DFT results

Si3Ge2Sn (P3m1), (11-20) surface, 4.0 Å film, hydrogen-capped; r2SCAN meta-GGA; conduction band minimum below the vacuum level 2.82 eV